{"formula": "Y3RuAl3Sn2", "sg": "P-62m", "xc": "HSE03", "calculated band gap [eV]": 0.0}
{"formula": "SrCa3Cu2Sb2", "sg": "P-4m2", "xc": "DFT-PBEsol", "transverse speed of sound in a polycrystal [km/s]": 2.340, "elastic Debye temperature [K]": 262.2}
{"formula": "(010)-oriented Ge2Si2C surface", "sg": "Cm", "case": "3.6 Å film", "xc": "DFT-r2SCAN", "surface energy [J/m2]": 1.0}
{"formula": "SnTaVS6", "sg": "Cm", "xc": "r²SCAN+D3(BJ)", "spin polarisation near the Fermi level [%]": 89.90, "largest spin moment on one atom [μB]": 1.671}
{"formula": "La2O3", "sg": "R-3c", "case": "(0001) surface, 10.3 Å film", "xc": "optB86b-vdW", "ionization potential [eV]": 3.1}
{"formula": "(010)-oriented MnP-type tungsten monophosphide surface", "case": "9.7 Å film", "xc": "r²SCAN+SOC", "work function [eV]": 4.5}
{"formula": "MgHgZn2Se4", "sg": "I-42m", "xc": "DFT-HSE06", "volume [Å³/atom]": 25}
{"formula": "HfNi2ZnAl4", "sg": "I4/mmm", "case": "Ta_Hf center, 1 in 4", "xc": "DFT-PBEsol", "substitution energy [eV]": 0.5}